Calculated properties

formula; space group; system; method; result; experiment
IrPtO4; Cmmm; +1% uniaxial strain along [100]; PBE; calculated band gap 0.00 eV; -
wurtzite CdTe; P63mc; -; PBE; "elastic constant C33 63.51 GPa; elastic constant C44 11.34 GPa; Poisson's ratio (Hill average) 0.333; longitudinal speed of sound in a polycrystal 3.105 km/s; transverse speed of sound in a polycrystal 1.554 km/s; elastic Debye temperature 157.3 K"; "CdTe (zinc blende, F-43m): Debye temperature 163 K (from elastic constants); CdTe (zincblende, F-43m): Poisson's ratio 0.41, longitudinal speed of sound 3.4 km/s (300 K), transverse speed of sound 1.7 km/s (300 K)"
GeNi2O4; Fd-3m; -; WC; net moment 0.57 μB per atom; -
Cs6OCl4; R-3c; [0001] axis strained uniaxially by -1%; r2SCAN; mean electron mass 0.42 electron masses; -
Zn4Se3Te; Cm; -; PBEsol; mean distance from the Zn site to its 4 nearest neighbours 2.488 Å; -
Mn2RuPtAs2; Pmn21; -; PBEsol; net moment 1.06 μB per atom; -
ZnIn2SiO6; R-3; (0001) in-plane biaxial strain of +2%; PBE; mean electron mass 0.19 electron masses; -
GeSi2O6; C222; [100] axis strained uniaxially by +2%; PBE; "energy relative to the unstrained cell 2.114 meV/atom; uniaxial stress, positive in tension 2.346 GPa"; -
Ge3Cd3STe5; Pmmm; -; PBE; energy of formation -0.19 eV per atom; -
CsCl-type MgAu; -; at 12 GPa; PBE; "density of states within about 0.2 eV of the Fermi level 0.255 states/eV per atom; mean Fermi velocity 13.19 10⁵ m/s"; -
LaAuO2; R-3m; at 10 GPa; PBEsol; "lowest optical phonon at the zone centre (negative if imaginary) 82.02 cm⁻¹; mean electronic relative permittivity 5.577; long-wavelength refractive index (mean over directions) 2.361"; -
InGaS2; P-6m2; in the InGaSe2 lattice; PBE+D3(BJ); lowest optical phonon at the zone centre (negative if imaginary) 13.61 cm⁻¹; -
PbZrO3; Amm2; -; PBE; hole mass (harmonic mean over directions) 0.611 m_e; -
Cr3Ge; Pm-3m; -; PBEsol; density of states within about 0.2 eV of the Fermi level 1.456 states/eV per atom; -
NbN; I41md; (100) biaxial strain, ε∥ = +2%, ε⊥ = 0; PBE; "mean distance to the nearest neighbour 2.248 Å; shortest distance from N to its first shell of neighbours 2.247 Å; longest distance from N to its first shell of neighbours 2.318 Å"; -
SnSi9C2; Cm; -; PBEsol; density of states within about 0.4 eV of the Fermi level 0.126 states/eV per atom; -